Calculated properties

the reaction O2* → 2 O* on Rh(211) precovered with 1.7 hfac per nm², 1.78 nm² cell, hfac: hexafluoroacetylacetonate by rev-vdW-DF2 (remark: the layer has a lower arrangement that the search missed; the search may have missed a lower arrangement of the layer) => TS bond distance of the cleaving O–O bond 1.71 Å, ν‡ (magnitude of the imaginary frequency, fixed slab) 390 cm-1, net QTAIM charge on the adsorbate in the transition state -0.80 e, zero-point energy correction to the forward activation energy -0.03 eV